Calculated properties

At the vdW-DF-cx level, KAgF2 (P63/mmc) (+1.5% biaxial strain in the (11-20) plane) shows a theoretical bandgap energy of 1.69 eV. At the SevenNet-0 (machine-learned potential) level, InAlGa2O6 (Cm) shows a formation energy of -2.07 eV per atom. At the HSE06 level, Ag₄Sn₂S₂Te₃Se (P1) shows an atomic volume of 29.5 Å^3/atom. At the MACE-MPA-0 (machine-learned potential) level, Ta₂PdSi₂ (Immm) shows an atomic volume of 14.8 Å^3/atom. According to HSE06, CePdBi (P6₃/mmc) has a theoretical bandgap energy of 0.00 eV. At the optB88-vdW level, Pd5Ge (C2/m) (remark: doubtful: it includes the strain energy of another functional's geometry) shows a formation energy of -0.24 eV per atom. According to HSEsol, Cs₃O₄F (I4/mmm) (on the lattice of Rb3O4F) has a theoretical bandgap energy of 0.00 eV. At the RPA@r2SCAN level, LiGaSe₂ (P4̄m2) shows a formation energy of -1.05 eV per atom.